Calculated properties

When an O atom (bonded to 1 In, 1 Ga and 1 Zn; 2.90 Å from the defect) at an O vacancy holding two H (charge +2; as one H on metal and a hydroxyl; the missing O was bonded to 3 In and 1 Ga; nearest metals Ga at 1.9 Å, In at 2.3 Å, In at 2.4 Å, In at 2.6 Å and In at 3.5 Å) in low-density amorphous InGaZnO4 (5.53 g/cm³) is calculated with LAK on r2SCAN geometries (remark: such values missed their lab check; a learned potential made the glass; includes a lasting rearrangement of the glass), the ¹⁷O quadrupole coupling constant (C_Q) is 5.25 MHz.